Q: What does HSE06 (partly with r2SCAN force constants) + T-matrix and Boltzmann transport give for molybdenum replacing gallium (Mo_Ga) in α-Ga2O3 (charge +3, no free-carrier scattering, 1e20 defects/cm³) (remark: the same calculation in r2SCAN missed its lab check on dopants that give free carriers; the change in the bonds probably reaches beyond the atoms calculated)?
A: The mean phonon-defect scattering rate from the mass change alone (1.5 THz) is 0.040 ns⁻¹, the mean phonon-defect scattering rate from the mass change alone (2 THz) is 0.15 ns⁻¹, the mean phonon-defect scattering rate from the mass change alone (3 THz) is 1.5 ns⁻¹, the mean phonon-defect scattering rate from the mass change alone (4 THz) is 9.8 ns⁻¹, the mean phonon-defect scattering rate from the mass change alone (6 THz) is 9.3 ns⁻¹ and the mean phonon-defect scattering rate from the mass change alone (8 THz) is 10 ns⁻¹.